DFT results

Formula & Space group & Method & Resistivity–mean free path product along the worst axis [×10⁻¹⁶ Ω m²] \\
\hline
Zr6Al7 & R-3m & r²SCAN & 30.3 \\